Relaxed structures from a DFT study of a Ga vacancy near the interface of Al2SiO5 on GaN(0001)

They can include metastable forms and reference structures, such as a clean host or a free molecule. Learned potentials proposed many of the starting structures, and made any amorphous part.

A periodic cell (Al60Ga149H8N150O152Si30, charge -3), relaxed in HSE06:
549
Lattice="11.037 11.47 0 -11.92 11.47 0 0.5053 -0.5656 23.5528" pbc="T T T"
N -6.525 6.298 0.007
N -1.223 7.853 0.046
N 1.005 10.15 0.045
N 0.474 1.671 0.081
N 2.701 3.989 0.091
N -3.407 5.555 0.081
N -4.271 8.623 0.077
N 7.265 8.595 0.097
N -10.49 10.144 0.072
N -2.105 10.879 0.083
N 9.392 10.87 0.114
N -8.344 12.41 0.059
N 3.133 12.431 0.055
N 0.025 13.133 0.071
N 2.256 15.447 0.116
N -3.805 17.023 0.114
N -1.621 19.318 0.105
Ga -3.469 12.201 0.491
Ga 8.01 12.18 0.513
Ga 4.954 12.944 0.458
Ga -6.546 12.985 0.51
Ga -4.363 15.226 0.542
Ga 1.459 5.392 0.573
Ga -1.586 6.02 0.586
Ga -4.785 6.828 0.629
Ga 0.63 8.32 0.599
Ga 5.844 9.792 0.612
Ga -5.648 9.852 0.584
Ga 2.849 10.534 0.617
Ga -8.676 10.582 0.621
Ga 7.136 15.207 0.558
Ga 4.073 15.986 0.587
Ga -7.406 16.062 0.586
Ga -2.037 17.475 0.647
Ga 3.183 19.015 0.562
Ga -0.772 3.024 0.666
Ga -2.539 9.075 0.708
Ga -11.813 11.398 0.74
Ga -0.321 11.366 0.715
Ga -9.675 13.71 0.698
Ga 1.802 13.667 0.704
Ga -1.239 14.466 0.653
Ga 0.985 16.774 0.657
Ga -5.256 18.295 0.676
Ga 0.148 19.811 0.691
Ga -2.979 20.552 0.763
N -3.878 3.748 2.53
N -5.639 9.89 2.55
N -3.452 12.163 2.482
N 8.037 12.165 2.504
N -6.523 12.922 2.494
N 4.965 12.922 2.473
N -4.318 15.213 2.524
N -0.782 2.99 2.614
N 1.428 5.317 2.558
N -1.655 6.046 2.565
N -4.756 6.815 2.591
N -7.863 7.571 2.56
N 0.56 8.338 2.561
N -2.536 9.106 2.635
N 5.88 9.893 2.58
N -8.724 10.631 2.582
N 2.758 10.639 2.586
N -0.345 11.382 2.639
N -9.626 13.68 2.629
N 1.85 13.676 2.632
N -1.229 14.451 2.604
N -7.402 15.968 2.572
N 4.073 15.974 2.565
N 0.991 16.773 2.608
N -2.078 17.512 2.604
N -5.17 18.285 2.636
N 0.127 19.813 2.622
N -11.82 11.391 2.66
N -2.957 20.576 2.679
N 3.638 7.581 2.824
Ga -2.56 2.475 3.173
Ga 2.752 4.036 3.178
Ga -0.315 4.791 3.193
Ga -3.422 5.533 3.175
Ga -6.529 6.293 3.174
Ga 4.935 6.318 3.152
Ga 1.914 7.085 3.21
Ga -1.187 7.824 3.204
Ga -4.319 8.6 3.198
Ga 7.159 8.595 3.235
Ga 4.088 9.331 3.163
Ga -7.402 9.351 3.19
Ga 1.017 10.104 3.221
Ga -2.125 10.899 3.213
Ga 9.351 10.907 3.242
Ga -5.205 11.668 3.172
Ga 6.277 11.662 3.18
Ga -8.277 12.418 3.202
Ga 3.211 12.397 3.193
Ga 0.09 13.167 3.249
Ga -3.013 13.943 3.171
Ga -6.09 14.716 3.164
Ga 5.396 14.695 3.158
Ga 2.315 15.471 3.201
Ga -0.772 16.234 3.227
Ga -3.872 16.999 3.195
Ga 0.535 1.718 3.257
Ga -10.476 10.129 3.255
Ga 1.445 18.539 3.252
Ga -1.642 19.29 3.256
N -2.55 2.471 5.139
N -3.429 5.531 5.143
N -6.53 6.297 5.14
N -5.197 11.656 5.139
N -2.993 13.936 5.136
N -6.079 14.697 5.134
N 5.395 14.707 5.129
N 0.542 1.702 5.209
N 2.744 3.998 5.157
N -0.334 4.765 5.156
N 4.981 6.27 5.174
N 1.837 7.062 5.207
N -1.215 7.838 5.168
N -4.324 8.599 5.159
N 7.168 8.601 5.195
N -7.408 9.358 5.157
N 4.088 9.4 5.187
N -10.488 10.128 5.205
N 0.989 10.127 5.186
N -2.114 10.896 5.168
N 9.37 10.899 5.194
N 6.289 11.67 5.153
N -8.287 12.408 5.167
N 3.194 12.42 5.165
N 0.099 13.17 5.202
N 2.306 15.469 5.166
N -0.768 16.23 5.177
N -3.855 16.993 5.163
N 1.43 18.539 5.199
N -1.644 19.303 5.206
Ga 3.649 7.577 5.704
Ga 0.097 -0.079 5.837
Ga 2.315 2.227 5.805
Ga -0.788 2.99 5.779
Ga -3.877 3.743 5.759
Ga 4.516 4.517 5.768
Ga 1.432 5.284 5.788
Ga -1.653 6.046 5.759
Ga -4.766 6.804 5.759
Ga 6.714 6.801 5.777
Ga -7.831 7.573 5.799
Ga 0.556 8.345 5.819
Ga -2.55 9.102 5.779
Ga 8.927 9.106 5.809
Ga -5.646 9.872 5.784
Ga 5.833 9.879 5.801
Ga -8.721 10.63 5.824
Ga 2.761 10.628 5.815
Ga -0.341 11.379 5.817
Ga -3.434 12.163 5.787
Ga 8.044 12.171 5.799
Ga -6.524 12.932 5.777
Ga 4.953 12.93 5.781
Ga 1.874 13.684 5.807
Ga -1.231 14.447 5.786
Ga -4.32 15.211 5.766
Ga 4.075 15.984 5.769
Ga 0.996 16.745 5.8
Ga -2.096 17.508 5.785
Ga 0.118 19.819 5.838
N -0.783 2.982 7.738
N -3.878 3.738 7.721
N 4.502 4.508 7.734
N 1.434 5.274 7.747
N -1.649 6.044 7.712
N -4.776 6.801 7.717
N 6.716 6.806 7.74
N -7.833 7.568 7.749
N 3.647 7.571 7.714
N -2.551 9.098 7.742
N -5.654 9.873 7.743
N -3.424 12.161 7.743
N -6.537 12.934 7.731
N 4.941 12.938 7.737
N -1.224 14.451 7.742
N -4.317 15.205 7.727
N 4.062 15.987 7.728
N -2.084 17.512 7.733
N 0.089 -0.089 7.807
N 2.305 2.207 7.784
N 0.561 8.368 7.783
N 8.936 9.102 7.768
N 5.837 9.88 7.766
N -8.732 10.621 7.793
N 2.743 10.627 7.794
N -0.356 11.38 7.792
N 8.057 12.166 7.755
N 1.863 13.681 7.785
N 0.996 16.75 7.752
N 0.128 19.834 7.794
Ga -0.325 4.767 8.345
Ga -3.425 5.539 8.295
Ga -1.204 7.829 8.349
Ga -4.324 8.584 8.348
Ga -5.203 11.67 8.338
Ga -3.868 17.007 8.308
Ga 0.523 1.705 8.389
Ga -2.541 2.481 8.371
Ga 2.752 4.011 8.384
Ga -6.533 6.285 8.396
Ga 4.938 6.293 8.373
Ga 1.899 7.067 8.356
Ga 7.156 8.588 8.371
Ga -7.41 9.333 8.422
Ga 4.07 9.325 8.405
Ga -2.129 10.87 8.412
Ga 9.348 10.877 8.43
Ga 6.276 11.672 8.352
Ga -8.28 12.4 8.405
Ga 3.198 12.396 8.408
Ga 0.082 13.169 8.385
Ga -2.985 13.947 8.369
Ga -6.098 14.723 8.357
Ga 5.381 14.723 8.357
Ga 2.313 15.478 8.389
Ga -0.766 16.232 8.356
Ga 1.448 18.533 8.391
Ga -1.646 19.299 8.368
Ga -10.49 10.145 8.476
Ga 0.99 10.142 8.461
N -3.408 5.55 10.226
N -3.845 17.016 10.237
N -2.529 2.496 10.337
N -0.315 4.758 10.3
N 4.938 6.261 10.347
N 1.894 7.058 10.302
N -1.174 7.813 10.289
N -4.34 8.569 10.291
N 7.143 8.575 10.32
N -5.209 11.698 10.264
N 6.27 11.705 10.28
N -2.97 13.962 10.333
N -6.104 14.736 10.307
N 5.371 14.741 10.308
N -0.752 16.225 10.31
N 1.449 18.529 10.326
N -1.615 19.284 10.306
N 0.502 1.696 10.36
N 2.736 4.007 10.357
N -6.544 6.262 10.36
N -7.413 9.302 10.377
N 4.072 9.301 10.373
N -2.17 10.858 10.397
N 9.305 10.867 10.411
N -8.281 12.39 10.378
N 3.195 12.39 10.384
N 0.061 13.164 10.354
N 2.298 15.478 10.361
N -10.505 10.176 10.495
N 0.975 10.174 10.482
Ga -3.882 3.797 10.844
Ga -1.649 6.042 10.837
Ga -4.322 15.264 10.849
Ga -2.09 17.51 10.847
Ga 2.286 2.21 10.88
Ga 1.43 5.309 10.94
Ga -4.761 6.78 10.879
Ga 6.714 6.777 10.88
Ga 0.582 8.323 10.926
Ga -5.636 9.885 10.884
Ga 5.839 9.891 10.908
Ga -6.515 12.941 10.928
Ga 4.958 12.943 10.935
Ga 1.844 13.677 10.882
Ga 0.134 19.796 10.948
Ga -0.778 3.013 10.971
Ga 4.496 4.511 11.027
Ga -2.57 9.017 10.986
Ga 8.909 9.025 11.008
Ga -0.434 11.407 11.037
Ga -3.479 12.185 10.951
Ga 7.995 12.194 10.973
Ga -1.22 14.475 10.971
Ga 4.056 15.979 11.041
Ga 0.99 16.773 10.956
Ga -7.846 7.526 11.108
Ga 3.634 7.522 11.093
Ga -8.666 10.598 11.106
Ga 2.813 10.589 11.102
Ga 11.036 11.414 11.052
H -2.468 8.642 12.468
H -2.869 20.152 12.496
O -5.486 10.329 12.599
O 5.995 10.371 12.622
O 2.232 2.086 12.743
O -3.917 3.836 12.691
O -1.69 5.672 12.682
O -4.636 6.407 12.667
O 0.948 8.181 12.737
O 1.781 13.572 12.745
O -4.344 15.296 12.699
O -2.126 17.141 12.693
O -5.069 17.874 12.668
O 1.173 5.457 12.841
O -3.575 12.55 12.822
O 7.894 12.576 12.843
O -6.46 13.285 12.79
O 5.001 13.302 12.793
O 0.483 19.647 12.762
O -0.415 0.388 12.903
O -0.372 3.163 12.879
O 4.162 4.153 12.897
O 3.551 7.069 12.869
O 3.283 10.428 12.874
O -8.192 10.458 12.875
O -0.84 11.849 12.891
O -0.819 14.627 12.881
O 3.708 15.637 12.914
O 0.739 16.924 12.857
O 3.099 18.558 12.886
Al -4.805 13.73 13.409
Al 6.654 13.749 13.416
Al 0.611 1.777 13.507
Al -0.345 4.839 13.478
Al -3.285 5.431 13.488
Al 0.168 13.245 13.512
Al -0.783 16.301 13.481
Al -3.724 16.903 13.496
Al -8.051 13.706 13.588
Al 3.412 13.709 13.604
Al 2.153 6.636 13.781
Al 1.697 18.125 13.792
Al -2.421 11.645 13.872
Al 9.045 11.685 13.916
O -3.343 10.083 13.977
O 8.134 10.112 14.008
Si -5.027 10.063 14.08
Si 6.447 10.087 14.105
Si 0.548 8.804 14.17
Si 0.094 20.288 14.194
Al -5.121 7.032 14.273
Al 6.361 7.04 14.272
Si 4.273 4.757 14.428
O -0.99 8.885 14.444
O -10.149 10.197 14.431
O 1.326 10.189 14.437
Si -8.617 10.799 14.373
Si 2.861 10.786 14.37
Si 3.824 16.23 14.446
O -1.437 20.364 14.506
O -3.349 7.035 14.602
O -5.534 8.635 14.606
O 5.948 8.645 14.597
O -8.459 12.367 14.643
O 2.999 12.354 14.622
O -3.787 18.515 14.602
O 5.551 5.601 14.816
Al -2.641 8.632 14.833
O 5.108 17.068 14.828
O -2.724 4.481 14.854
Al 8.818 8.651 14.858
O -3.161 15.959 14.869
O 2.938 5.486 15.066
O 1.15 7.522 15.06
O -4.782 13.845 15.08
O 6.605 13.887 15.083
O -7.811 14.711 15.11
O 3.622 14.722 15.134
O 2.505 16.988 15.098
O 0.698 19.005 15.082
O 0.778 1.666 15.171
O -0.295 5.254 15.25
O -5.441 11.161 15.151
O 6.033 11.167 15.199
O 0.333 13.17 15.185
O -0.716 16.703 15.252
O -2.193 12.196 15.455
O 9.238 12.256 15.496
O -7.932 10.266 15.819
O 3.544 10.275 15.825
Si -1.72 4.749 16.014
Si -2.144 16.217 16.017
Al 0.121 6.73 16.443
O -2.868 9.272 16.382
O 8.561 9.259 16.415
Al -0.356 18.221 16.449
Al 1.052 0.802 16.575
Al -6.301 11.067 16.641
Al 0.616 12.256 16.56
Si -5.242 13.872 16.571
Si 6.191 13.898 16.588
Al 5.168 11.114 16.687
Al -8.288 13.824 16.701
O -1.367 3.346 16.788
O -6.604 12.946 16.803
O 4.817 12.989 16.841
Al 3.145 13.881 16.761
O -1.807 14.822 16.82
O 1.756 3.493 16.891
O 0.774 10.547 16.877
O -10.712 10.555 16.866
O 1.342 14.967 16.944
O -2.201 17.576 16.939
Al 2.776 5.009 16.97
O -1.797 6.084 16.957
Al -2.43 12.778 17.011
Al 2.34 16.519 16.969
Al 9.017 12.871 17.058
O -5.349 15.313 17.218
O 6.127 15.351 17.227
O -9.232 12.422 17.279
O 2.232 12.432 17.29
O 1.467 6.166 17.434
O -0.339 8.142 17.354
Al -8.823 10.621 17.374
Al 2.643 10.604 17.372
O 1.022 17.649 17.416
O -0.759 19.619 17.416
O 7.269 13.041 17.519
O -4.134 13.055 17.525
Al 0.233 3.221 17.646
O 3.871 6.469 17.614
O 3.974 3.788 17.738
O 6.735 6.741 17.674
O -4.946 10.122 17.749
Al -0.207 14.683 17.659
O 3.446 18.083 17.684
O -4.767 6.74 17.756
Si -3.338 9.683 17.813
O 6.521 10.133 17.835
O 3.548 15.36 17.76
O -0.158 1.376 17.865
Si 8.135 9.703 17.855
O -0.619 12.832 17.859
Si 0.401 9.378 17.964
Si -0.051 20.896 17.983
O 2.026 9.001 18.17
O -9.456 9.051 18.195
O -7.268 10.782 18.19
O 4.186 10.77 18.209
O -2.55 11.17 18.232
O 8.927 11.181 18.232
Al -3.492 18.186 18.224
Al -3.042 6.685 18.257
Si 5.319 6.765 18.436
Si -6.163 6.896 18.526
Al 2.48 7.276 18.497
Al 1.971 18.792 18.453
Al -6.401 15.459 18.6
Al 5.104 15.559 18.615
O -3.033 8.419 18.774
O 8.458 8.422 18.8
O -0.154 4.087 19.077
O 4.853 8.176 19.068
O -0.597 15.546 19.105
O -2.267 2.507 19.25
O -6.503 8.312 19.245
Al 5.336 9.852 19.169
Al -6.037 10.066 19.22
O -0.234 10.162 19.187
O -0.669 21.691 19.205
O -2.64 5.259 19.281
Al -1.16 11.588 19.258
Al 10.29 11.636 19.264
O -3.049 16.771 19.25
Al -4.382 13.17 19.394
Al 7.133 13.238 19.422
O 5.373 5.502 19.463
O -2.762 14.008 19.458
Si -1.681 4.032 19.624
O -5.754 14.196 19.627
Si -2.133 15.543 19.645
O 4.897 17.067 19.561
O 5.761 14.306 19.65
O -4.866 11.521 19.945
O 1.621 18.418 20.048
O 2.063 6.932 20.095
O 6.813 11.64 20.101
O -0.798 0.886 20.928
O -1.221 12.366 20.892
O 5.44 9.91 20.967
O -6.173 10.04 21.092
O -1.325 3.689 21.23
O 1.429 2.567 21.321
O 2.307 4.734 21.279
O -0.058 5.915 21.299
O -2.142 7.44 21.3
O 6.4 7.46 21.349
O -10.188 11.096 21.33
O 1.283 11.064 21.3
O -4.255 13.389 21.336
O 7.307 13.658 21.324
O 0.996 14.03 21.339
O -1.749 15.272 21.27
O 1.883 16.195 21.34
O -2.507 18.718 21.34
O -5.181 7.539 21.384
O -8.58 9.037 21.387
O 2.965 9.046 21.373
O 8.099 9.785 21.378
O -3.486 9.886 21.35
O -7.32 14.079 21.423
O 4.188 14.154 21.425
O -5.2 15.909 21.413
Al -5.858 5.914 21.538
Si 2.535 6.359 21.532
O 4.132 6.666 21.485
O 0.265 8.597 21.455
Si 6.809 10.733 21.463
Si -4.769 10.827 21.488
Al -2.48 13.607 21.53
Si -5.689 14.388 21.525
Si 5.824 14.469 21.521
O 6.224 16.022 21.512
O -0.093 17.511 21.527
Si 1.926 17.83 21.516
O 3.567 18.173 21.532
O -0.218 20.119 21.485
Al -2.01 2.103 21.637
Al 0.456 4.263 21.589
Al -6.902 8.459 21.587
Al 0.041 15.691 21.634
Al 5.726 5.863 21.708
Al -3.602 8.182 21.741
Al 0.84 1.005 21.777
Al 3.048 3.236 21.8
Si -0.645 7.289 21.826
Al 7.949 8.087 21.759
Al 4.618 8.416 21.776
Si 1.539 9.556 21.827
Al 0.406 12.443 21.768
Al 2.621 14.685 21.826
Si -9.976 9.598 21.854
Si -1.034 18.782 21.908
H -2.954 4.999 22.615
H -1.585 10.227 22.62
H 3.571 11.82 22.592
H -7.889 11.853 22.593
H 9.882 10.214 22.651
H -3.363 16.502 22.65
N 2.085 6.492 23.193
N 6.784 11.16 23.214
N -4.766 11.129 23.27
N -2.455 13.406 23.427
N -5.602 14.148 23.412
N 5.884 14.174 23.42
N 1.868 17.999 23.407
N -1.999 1.924 23.497
N 0.212 4.165 23.523
N 5.583 5.664 23.549
N -6.873 8.756 23.534
N 4.692 8.906 23.528
N -0.216 15.638 23.549
